Computed values

| Crystal | Space group | Case | Method | Result |
|---|---|---|---|---|
| HgMgTe2(11-20) surface | R3m | 9.2 Å slab | HSE06@PBE | calculated minimum direct band gap 1.976 eV |
| Ge2Si3 | C2/m | (110) surface, 7.7 Å film, hydrogen-capped | SevenNet-0 (machine-learned potential) | γ (relative to bulk and molecular H2) 0.143 J/m2 |
| ScInO3 | R3c | - | PBEsol | εs 16 |
| ScTaO4(100) surface | I-4m2 | 3.9 Å slab | r2SCAN | calculated minimum direct band gap 5.140 eV |